Computed values

Formula & Space group & Theory & Result \\
\hline
CoCr$_4$Ti$_9$ & P6$_3$/mmc & r²SCAN & nearest-neighbour Ti–Co distance 2.37 Å; NN Cr–Cr separation 2.50 Å; nearest-neighbour Ti–Cr distance 2.67 Å \\
Cu$_2$Pt$_3$Pd & P$\bar{3}$m1 & r²SCAN & nearest-neighbour Pt–Cu distance 2.63 Å; NN Pd–Pd separation 2.73 Å \\
RuSn & Pm-3m & r²SCAN & nearest-neighbour Ru–Sn distance 2.78 Å \\
Mn$_5$Ca$_3$Cl$_{16}$ & Cm & r2SCAN+U+rVV10 & nearest-neighbour Mn–Cl distance 2.52 Å; nearest-neighbour Ca–Cl distance 2.68 Å \\
ordered Sr$_{2.5}$Ca$_{0.5}$Ag & Immm & r²SCAN & nearest-neighbour Sr–Ag distance 3.23 Å; nearest-neighbour Sr–Ca distance 4.15 Å \\
SrMn6As4 & P-6m2 & r²SCAN & nearest-neighbour Mn–As distance 2.54 Å; nearest-neighbour Sr–As distance 3.09 Å \\
Fe$_3$V$_5$ & P4/mmm & r²SCAN & nearest-neighbour V–Fe distance 2.54 Å \\
Ga$_5$CuPtSr & Imm2 & r²SCAN & nearest-neighbour Cu–Ga distance 2.33 Å; nearest-neighbour Pt–Ga distance 2.43 Å; nearest-neighbour Sr–Cu distance 3.25 Å \\